Simulation summary

[ωB97X-D3(BJ)] gaseous HfCl2(NH3)⁻, doublet, in loosely held pieces, anion of: amminedichlorohafnium: Hirshfeld charge on the Hf atom = -0.20 e, least positive Hirshfeld charge on one Cl atom = -0.37 e, most positive Hirshfeld charge on one Cl atom = -0.35 e, Hirshfeld spin population on the Hf atom = 0.98, Hirshfeld spin population on each Cl atom = 0.01
[ωB97X-D3(BJ)] gaseous Hf(OMe)4(OMe2), name: (dimethyl ether)tetramethoxohafnium: Hirshfeld charge on the Hf atom = 0.78 e, least positive Hirshfeld charge on one methoxo ligand = -0.27 e, most positive Hirshfeld charge on one methoxo ligand = -0.22 e, Hirshfeld charge on the dimethyl ether ligand = 0.21 e